| formula | symmetry | system | functional | remark | net magnetic moment [μB per atom] | experimental value |
|---|---|---|---|---|---|---|
| CsCl-type CoSi | - | - | r2SCAN+SOC | - | 0.46 | - |
| MnCo2Sn | Fm-3m, no. 225 | +1.5% uniaxial strain along [110] | HSE06 hybrid DFT | - | 1.87 | unstrained MnCo2Sn (Fm-3m): saturation moment per atom = 1.27 μB |
| scheelite ErVO4 | - | - | PBEsol+SOC | - | 0.48 | - |
| ErPtBi | F-43m | - | HSE06 hybrid DFT | - | 1.00 | - |
| BaCo2Sb2 | I4/mmm, no. 139 | on the lattice of BaRh2Sb2 | TM | - | 0.23 | - |
| Pd2Ni | I4/mmm | - | vdW-DF-C09 | - | 0.48 | - |
| Fe2Zn2OTe3 | C222, no. 21 | - | HSE06 hybrid DFT | doubtful: it relaxed to a cell whose proportions differ from the given one's by over 8% | 0.00 | - |
| Fe4SbAs | Imma, no. 74 | - | DFT-LDA | - | 1.46 | - |
| CoPd | P4/mmm, no. 123 | - | GGA-PBEsol | - | 1.11 | CoPd (Fm-3m): saturation moment per atom = 1.16 μB (extrapolated to 0 K and infinite field, magnetic induction) |
| ZnFeP2O7 | P1, no. 1 | - | WC | - | 0.36 | - |
| La2CrMoO8 | C2, no. 5 | - | PBEsol0 | - | 0.17 | - |
| Ru2Ni2GeSi | P4mm, no. 99 | - | GGA-PBEsol | - | 0.23 | - |
| Mn3Pt | P6_3/mmc, no. 194 | on the lattice of Mn3Pb | HSE06 hybrid DFT | - | 3.48 | - |
| Fe2CoSn3 | Cmmm, no. 65 | - | GGA-PBEsol | - | 0.43 | - |
| Ti4WCu3 | P4/mmm | - | DFT-LDA | doubtful: the smearing may have much effect on the result | 0.11 | - |
| CeZrPd2Sb2 | C2/m, no. 12 | -3% uniaxial strain along [11-20] | r2SCAN meta-GGA | - | 0.00 | - |
| Fr2Mn2Br5Cl | Amm2, no. 38 | - | GGA-PBEsol | not the ground state | 1.00 | - |
| Cu3Mn | R-3m, no. 166 | - | HSE06 hybrid DFT | not the ground state | 1.13 | - |
| RbVCl3 | P6_3/mmc, no. 194 | - | DFT-LDA | not the ground state | 0.48 | - |
| CaVMnP2 | I-4m2, no. 119 | - | DFT-LDA | - | 0.33 | - |
| Ni5Si | Cmmm, no. 65 | - | GGA-PBEsol | - | 0.05 | - |
| FeAu2Cu | P4/mmm, no. 123 | - | GGA-PBEsol | - | 0.73 | - |
| Mn3Co4Zn | R-3m, no. 166 | - | DFT-LDA | - | 1.40 | - |
| CaMgVI6 | P312, no. 149 | - | HSE06+D3 | - | 0.33 | - |